First-principles data

[PBE+D3(BJ)] greenockite (CdS), under +4.5% shear between [112̄0] and [0001]: directionally averaged hole effective mass (harmonic mean) = 0.330 m0, E_strained − E_unstrained = 2.175 meV/atom, τ_shear = 0.605 GPa [experiment: unstrained CdS (P63mc): hole mass 0.8 m_e (300 K)]
[DFT-PBE] SrPbO₂ (P4/mmm): directionally averaged hole effective mass (harmonic mean) = 0.120 m0, G_Hill = 48.65 GPa, Young's modulus (Voigt–Reuss–Hill average) = 123.1 GPa, c11 = 150.4 GPa, c12 = 61.45 GPa
[r2SCAN+D3(BJ)] YAlGa2N4 (Pm): directionally averaged hole effective mass (harmonic mean) = 2.748 m0
[DFT-PBE] HfZrGe₂O₈ (P2), same cell size and shape as HfZrTi₂O₈ (remark: doubtful): directionally averaged hole effective mass (harmonic mean) = 3.089 m0